Simulation summary

| formula | system | theory | remark | result |
|---|---|---|---|---|
| L12 Al3Li(111) under a thin melt-quenched TiN layer | layer loading 43 atoms per square nanometre, mean of 2 model structures, 111 Å² cell in plane | DFT-r2SCAN | a learned potential made the layer | mean Al-N bond length between added atoms and substrate 2.00 Å; mean Al-Ti bond length between added atoms and substrate 2.94 Å; mean Li-N bond length between added atoms and substrate 2.12 Å; mean Li-Ti bond length between added atoms and substrate 2.98 Å |
| Al-terminated (100) surface of CsCl-type NiAl with one N adatom per supercell | surface cell area 131 Å² | DFT-r2SCAN | - | mean Al-N bond length between added atoms and substrate 1.99 Å; mean Ni-N bond length between added atoms and substrate 2.18 Å |
| Al-terminated θ-CuAl2(110) with one adsorbed N atom per cell | cut with its top layer 1.35 Å above the next (Al) layer, termination variant 1, 163 Å² surface cell | DFT-r2SCAN | - | mean Al-N bond length between added atoms and substrate 1.86 Å; mean Cu-N bond length between added atoms and substrate 2.21 Å |
| Al-terminated θ-CuAl2(110) under a thin melt-quenched Si3N4 layer | layer of 47 atoms per nm², mean of 2 samples, cut with its top layer 1.35 Å above the next (Al) layer, termination variant 1, 163 Å² surface cell | DFT-r2SCAN | a learned potential made the layer | mean Al-N bond length between added atoms and substrate 1.95 Å; mean Al-Si bond length between added atoms and substrate 2.63 Å |
| CsCl-type RhAl(110) with 6.0 N atoms per nm², deposited at random and annealed | mean of 2 samples, 100 Å² surface cell | DFT-r2SCAN | some of the deposited atoms didn't stay | mean Al-N bond length between added atoms and substrate 1.83 Å; mean Rh-N bond length between added atoms and substrate 2.13 Å |